Calculated properties

double perovskite Cs2AgInF6 (Fm-3m), +3% uniaxial strain along [001], other dimensions held; r²SCAN (remark: doubtful); hole conductivity effective mass (directional harmonic mean): 2.117 m₀
GaAlN2 (P3m1), +2% biaxial strain in the (0001) plane; WC; hole conductivity effective mass (directional harmonic mean): 0.590 m₀
Ta3NbO10 (Amm2), +1% uniaxial strain along [100]; GGA-PBEsol (remark: doubtful); hole conductivity effective mass (directional harmonic mean): 9.251 m₀
Ca2ZrTiO6 (I4/m); r2SCAN+rVV10 (remark: doubtful); hole conductivity effective mass (directional harmonic mean): 0.752 m₀
Na3LiI4 (P-43m); GGA-PBEsol; hole conductivity effective mass (directional harmonic mean): 1.343 m₀
lanthanum scandate (C2/m), -1% biaxial strain in the (100) plane; GGA-PBEsol; hole conductivity effective mass (directional harmonic mean): 1.586 m₀; strain energy: 2.140 meV/atom; average in-plane stress (tensile positive): -2.095 GPa
SnZrGe2O8 (Pmm2); DFT-LDA; hole conductivity effective mass (directional harmonic mean): 1.731 m₀
AlBN2 (R3m), -1% biaxial strain in the (0001) plane; r²SCAN (remark: doubtful); hole conductivity effective mass (directional harmonic mean): 0.698 m₀
TiWO5 (Pm); r2SCAN+rVV10; hole conductivity effective mass (directional harmonic mean): 1.929 m₀
Ge3Si3N8 (P31c); MS2; hole conductivity effective mass (directional harmonic mean): 1.390 m₀
aluminium arsenate (P-42_1m); GGA-PBEsol (remark: doubtful); hole conductivity effective mass (directional harmonic mean): 2.985 m₀
Sc3In2N5 (R-3m), +1% uniaxial strain along [0001]; GGA-PBEsol; hole conductivity effective mass (directional harmonic mean): 0.401 m₀; strain energy: 1.192 meV/atom; applied uniaxial stress (σ > 0 for tension): 3.470 GPa
AlSc3O6 (Cm); GGA-PBE; hole conductivity effective mass (directional harmonic mean): 2.510 m₀
ScGe2SbSe5 (P3m1); GGA-PBE; hole conductivity effective mass (directional harmonic mean): 0.754 m₀
Ag3Cu3N2 (P-4m2); DFT-LDA; hole conductivity effective mass (directional harmonic mean): 0.259 m₀
RbKCa2F6 (Fm-3m); GGA-PBEsol (remark: doubtful); hole conductivity effective mass (directional harmonic mean): 3.476 m₀